Simulation summary

Q: What does PET-OMat-S (machine-learned potential) give for Cu₂PdTi₂Zn₂ [R3̄m]?
A: The mean atomic volume is 14 Å^3/atom.

Task: estimate the SCAN+rVV10 result for neutral Zr_Ba (site 2 of 2) in Ba₃O₉TaZr₂ [P3̄m1] (30-site supercell, all Δμ = 0 relative to the elemental phases) (remark: doubtful: it includes the strain energy of another functional's geometry).
Answer: energy of formation 4.1 eV